{"formula": "Mg₃HfTi₂Ir₃Al₃", "sg": "Imm2, No. 44", "xc": "r²SCAN", "average distance between Hf and its 8 nearest neighbours [Å]": 2.771}